First-principles data

Q: What does r2SCAN give for hexagonal ZnMgTh [P6̄2m]?
A: The N(EF) is 0.49 per eV per atom.

Q: What does r2SCAN give for orthorhombic In₄CuSr [Cmcm]?
A: The N(EF) is 0.29 per eV per atom.

Q: What does r2SCAN give for tetragonal SnCu₄La₂Ge₃ [P4̄m2]?
A: The N(EF) is 0.36 per eV per atom.

Task: estimate the r2SCAN+rVV10 result for tetragonal Bi₂MgCa [I4/mmm].
Answer: N(EF) 0.23 per eV per atom

Task: estimate the r2SCAN+rVV10 result for LaBiSe [I4/mmm].
Answer: N(EF) 0.086 per eV per atom

Task: estimate the r2SCAN result for hexagonal GaMn₆ZrGe₅ [P6̄m2].
Answer: N(EF) 0.23 per eV per atom

Q: What does r2SCAN give for tetragonal ScY₂Ge₂ [P4/mbm]?
A: The N(EF) is 0.61 per eV per atom.

Q: What does r2SCAN give for tetragonal AgCoCa₂N [P4/mmm]?
A: The N(EF) is 0.41 per eV per atom.

Q: What does r2SCAN give for cubic Ga₃CoBa [Pm3̄m]?
A: The N(EF) is 0.22 per eV per atom.

Task: estimate the r2SCAN result for Nb2Cr [I4/mmm].
Answer: N(EF) 0.94 per eV per atom

Task: estimate the r2SCAN result for monoclinic Ir₂Th₃Ge₄ [C2/m].
Answer: N(EF) 0.33 per eV per atom

Q: What does r2SCAN give for tetragonal RuCoLa₂Ge₂ [P4̄m2]?
A: The N(EF) is 0.47 per eV per atom.

Q: What does r2SCAN give for tetragonal InPt₉Hf₂ [P4/mmm]?
A: The N(EF) is 0.35 per eV per atom.

Task: estimate the r2SCAN result for monoclinic Cu₂Pd₆Sb [C2/m].
Answer: N(EF) 0.44 per eV per atom

Task: estimate the r2SCAN result for orthorhombic Pt₆Ni₂LaCaB₂ [Cmmm].
Answer: N(EF) 0.46 per eV per atom

Task: estimate the r2SCAN+rVV10 result for hexagonal TlNaTe₂ [P6̄m2].
Answer: N(EF) 0.013 per eV per atom

Task: estimate the r2SCAN result for tetragonal InPt₁₂Cr₃ [P4/mmm].
Answer: N(EF) 1.10 per eV per atom

Q: What does r2SCAN give for LaScGa [P4/nmm]?
A: The N(EF) is 0.36 per eV per atom.

Q: What does r2SCAN+rVV10 give for monoclinic Nb₂AuTe₄ [C2/m]?
A: The N(EF) is 0.57 per eV per atom.

Task: estimate the r2SCAN result for tetragonal SnAg₂LaGe [I4mm].
Answer: N(EF) 0.24 per eV per atom

Task: estimate the r2SCAN result for ZrTaMo2 [Imm2].
Answer: N(EF) 0.78 per eV per atom

Task: estimate the r2SCAN+rVV10 result for monoclinic Sn₂NpK₃S₆ [C2/m].
Answer: N(EF) 0.28 per eV per atom

Task: estimate the r2SCAN result for hexagonal Cu₂RhMg₃Y₃ [P6̄2m].
Answer: N(EF) 0.94 per eV per atom

Task: estimate the r2SCAN+U result for Cu3PtO6 [P1].
Answer: N(EF) 0.15 per eV per atom

Q: What does r2SCAN give for orthorhombic CuCe₂Ge₆ [Amm2]?
A: The N(EF) is 0.50 per eV per atom.

Task: estimate the r2SCAN result for EuPtSi [P213].
Answer: N(EF) 0.50 per eV per atom

Task: estimate the r2SCAN result for hexagonal AlPtPdY [P6₃mc].
Answer: N(EF) 0.51 per eV per atom

Q: What does r2SCAN give for monoclinic Ni₂Hf₂P₃ [C2/m]?
A: The N(EF) is 0.38 per eV per atom.

Q: What does r2SCAN give for orthorhombic Mg₃Ca [Cmcm]?
A: The N(EF) is 0.52 per eV per atom.

Task: estimate the r2SCAN result for tetragonal GaNb₂ [I4/mcm].
Answer: N(EF) 0.54 per eV per atom

Q: What does r2SCAN give for cubic ZnRhRuTa [F4̄3m]?
A: The N(EF) is 0.083 per eV per atom.

Q: What does r2SCAN give for tetragonal Ti₂Sb [P4/nmm]?
A: The N(EF) is 0.75 per eV per atom.